Simulation summary

crystal; space group; theory; result
rhombohedral CsAgRu2O8; R-3; r²SCAN; "site moments (Ag) -0.08 μB; site moments (Ru) 0.42 μB"
monoclinic MnPd2Au6; C2/m; r²SCAN; "elastic constant (C11) 184 GPa; elastic constant (C12) 143 GPa; elastic constant (C13) 129 GPa; elastic constant (C22) 187 GPa; elastic constant (C23) 140 GPa; elastic constant (C33) 192 GPa"
orthorhombic LaSn2Bi2; Cmcm; r2SCAN+rVV10; "plasma frequency 4.92 eV; rms Fermi velocity 6.88 ×10⁵ m/s; resistivity times mean free path 15.4 ×10⁻¹⁶ Ω m²; lowest plasma frequency 3.88 eV; highest plasma frequency 5.53 eV; resistivity times mean free path along best axis 12.8 ×10⁻¹⁶ Ω m²"
orthorhombic Sc11Cu4Al9; Cmmm; r²SCAN; "nearest neighbours (Sc–Cu) 2.65 Å; nearest neighbours (Cu–Al) 2.74 Å; nearest neighbours (Sc–Al) 2.91 Å"
Y3Al; Pmmn; r²SCAN; states at the Fermi level 0.92 per eV per atom
Mn3Fe; Cmcm; r²SCAN; "electrons per atom (filled shells, Mn 3d) 5.7; band centre from the Fermi level (filled shells, Mn 3d) -2.87 eV; electrons per atom (filled shells, Fe 3d) 6.9; band centre from the Fermi level (filled shells, Fe 3d) -1.94 eV"
triclinic Cu3(TeO3)Cl3; P-1; r²SCAN; volume 17.6 Å³/atom
monoclinic Sc6GeTe3Se2; C2/m; r²SCAN; "plasma frequency 3.24 eV; rms Fermi velocity 4.29 ×10⁵ m/s; resistivity times mean free path 20.9 ×10⁻¹⁶ Ω m²; lowest plasma frequency 2.37 eV; highest plasma frequency 3.62 eV; resistivity times mean free path along best axis 16.6 ×10⁻¹⁶ Ω m²"